First-principles data

We ran DFT (PBEsol) on PbCdSe2 in P6_3mc (-3% [11-20] uniaxial strain) and found that its hole effective mass (harmonic mean over directions) is 0.259 m_e, its elastic strain energy is 2.732 meV per atom and its uniaxial stress σ (positive in tension) is -0.944 GPa.

When BaZrSn2O7 in C2 is calculated with AM05, the hole effective mass (harmonic mean over directions) is 2.041 m_e.

We ran DFT (PBEsol) on BaTeP2O8 in C2/m (remark: doubtful) and found that its hole effective mass (harmonic mean over directions) is 3.283 m_e.

When Cs5CuO2Te in P4/mmm is calculated with DFT (r2SCAN) (remark: doubtful), the hole effective mass (harmonic mean over directions) is 2.405 m_e.